Simulation summary

## ThSe2 (P-3m1)
G0W0 with spin-orbit coupling results
calculated VBM–CBM gap: 3.32 eV

## Be2GaPN4 (P2), no spin
r²SCAN results
calculated VBM–CBM gap: 2.65 eV

## rhombohedral LaMg₂Ni₉ (R-3m)
r²SCAN results
total magnetic moment per atom: 0.27 Bohr magnetons per atom

## monoclinic Ca₂MoTc₂O₁₂ (C2/c)
r²SCAN results
formation energy from the elements: -2.20 eV per atom

## Be4TeO7 (F-43m), (110) surface
r²SCAN results
IP: 7.93 eV

## half-Heusler YPdSb (F-43m)
r²SCAN+rVV10 results
mean atomic volume: 23.4 Å3/atom

## η-Ta2N3 (Pnma)
r²SCAN results
formation energy from the elements: -1.24 eV per atom

## defect chalcopyrite magnesium gallium selenide
the study of doping limits (r²SCAN, against HSE06's band edges) results
p-type doping limit above the VBM: 0.93 eV
depth of the n-type pinning level below the bottom of the conduction band: 0.54 eV